First-principles data

Q: What does HSEsol give for the (010) surface of HgZn2Te3 (Cc) (19.8 Å film)?
A: The electron affinity is 3.97 eV.

Q: What does HSE06@PBE give for antifluorite lithium sulfide (110) (#225) (10.1 Å film)?
A: The electron affinity is 1.73 eV.

Task: estimate the LDA result for thortveitite-type manganese pyroarsenate (110) (5.2 Å film) (remark: not the ground state).
Answer: electron affinity 4.60 eV

Task: estimate the r²SCAN+D3(BJ) result for a free-standing 2D crystal of Bi3 S2 Sb3 Te7 (#1) (2 layers) (remark: doubtful).
Answer: electron affinity 4.17 eV

Q: What does LDA give for the (100) surface of CsKS (P4/nmm) (12.6 Å film)?
A: The electron affinity is 1.61 eV.

Task: estimate the HISS result for a free-standing 2D crystal of Ga2 In2 Se5 Te1 (#8) (2 layers) (remark: doubtful).
Answer: electron affinity 6.01 eV

Task: estimate the HSE06 result for Ge2 Mg1 O6 Sn1 (001) (#15) (10.7 Å film).
Answer: electron affinity 2.77 eV

Q: What does r2SCAN give for Lu1 O2 (010) (#12) (7.1 Å film)?
A: The electron affinity is 1.46 eV.

Task: estimate the HISS result for a free-standing 2D crystal of Br6 Ge1 Mn2 (#12) (1 layer).
Answer: electron affinity 3.04 eV

Q: What does HISS give for Br5 Sb1 Sr4 (010) (#12) (9.2 Å film)?
A: The electron affinity is 2.43 eV.

Task: estimate the r2SCAN result for Mg1 O6 Ti3 (11-20) (#148) (5.2 Å film).
Answer: electron affinity 3.76 eV

Q: What does HSE12s give for the (10-10) surface of BaGdO3 (R-3c) (5.3 Å film) (remark: doubtful: this k-mesh is coarse for a metal)?
A: The electron affinity is 3.30 eV.

Q: What does TPSS give for the (100) surface of SiGe (C2) (3.5 Å film, hydrogen-capped)?
A: The electron affinity is 2.46 eV.

Q: What does rev-vdW-DF2 give for a free-standing 2D crystal of ordered Sn0.5Ge0.5Se2 (#10) (1 layer)?
A: The electron affinity is 5.75 eV.

Q: What does HSE06 give for Cl1 Hf1 S2 Tl1 (010) (#11) (12.8 Å film)?
A: The electron affinity is 4.01 eV.

Q: What does r²SCAN+rVV10 give for the (001) surface of Pb2CdTe3 (Immm) (13.2 Å film)?
A: The electron affinity is 3.92 eV.